Calculated properties

compound & space group & system & theory & γ_surf [J/m^2] \\
\hline
(111) tetragonal K2NiH5 surface & #123 & - & r²SCAN & 0.2 \\
(103) tetragonal FeCuAl surface & #129 & - & r²SCAN & 1.9 \\
(20-1) monoclinic GeMoO4 surface & #12 & - & r²SCAN & 1.2 \\
Y4Ni3C5 & C2/m & (111) surface, no spin & r²SCAN & 1.4 \\
(212) orthorhombic ZrMoN2 surface & #62 & - & r²SCAN & 2.2 \\
Ti6GeN & R-3m & (12-32) surface & r²SCAN & 2.1 \\
(121) orthorhombic LaScO3 surface & #62 & - & r²SCAN & 1.2 \\
(100) A15 Ti3Ir surface & - & - & r²SCAN & 2.2 \\
(100) monoclinic FeRhS4 surface & #14 & - & r²SCAN & 0.6 \\
(110) tetragonal Fe3Co surface & #123 & - & r²SCAN & 2.7 \\
(102) tetragonal ZnBeO2 surface & #122 & - & r²SCAN & 1.3 \\
(20-1) monoclinic V8MoCr2 surface & #12 & - & r²SCAN & 2.7 \\
Zr5Sn3 & P63/mcm & (10-12) surface & r²SCAN & 1.6 \\
(10-12) hexagonal Zr5Ir3 surface & #193 & - & r²SCAN & 1.7 \\
K2TeI6 & P21/c & (101) surface & r2SCAN+rVV10 & 0.2 \\
(131) CrB-type VB surface & #63 & - & r²SCAN & 3.9 \\